Simulation summary

Formula, Symmetry, experimental value, Theory, Band gap Eg including spin-orbit coupling (r2SCAN) [eV]
BaPb3Ti4O12, Pmm2, -, r2SCAN + spin-orbit coupling, 2.21
MgCaBaCl6, P-31c, -, r2SCAN + spin-orbit coupling, 6.30
AlAgP2S6, C2, -, r2SCAN + spin-orbit coupling, 2.18
C15H13ClO4, P-1, -, r2SCAN + spin-orbit coupling, 2.72
InZnPS, R3m, -, r2SCAN + spin-orbit coupling, 1.21
Bi3Al5S12, Ia-3d, -, r2SCAN + spin-orbit coupling, 1.82
Cs6H5F, C2/m, -, r2SCAN + spin-orbit coupling, 2.91
HfSe2O8, P-3m1, -, r2SCAN + spin-orbit coupling, 4.57
C6H5AlO6P2, P21/c, -, r2SCAN + spin-orbit coupling, 4.25
Na4KBr5, C2/m, -, r2SCAN + spin-orbit coupling, 4.84
H5O9AgS2, P21/c, -, r2SCAN + spin-orbit coupling, 4.04
InLaO3, P63/mmc, -, r2SCAN + spin-orbit coupling, 2.71
Li2AgNbS4, Pmn21, -, r2SCAN + spin-orbit coupling, 2.18
SnP2O3Cl8, P-1, -, r2SCAN + spin-orbit coupling, 3.82
InPO4, C2221, "InPO4 (orthorhombic, Cmcm): band gap = 4.5 eV", r2SCAN + spin-orbit coupling, 3.60
C3H4Cl2N4O4, Cc, -, r2SCAN + spin-orbit coupling, 2.08